First-principles data

## rock-salt CaO with 1 Mg for Ca in 16 formula units, stress-free
HSE06 on r2SCAN+rVV10 geometries results
remark: not checked against measurements
formation energy with respect to 0.937 rocksalt CaO + 0.063 rocksalt MgO: 49.2 meV per formula unit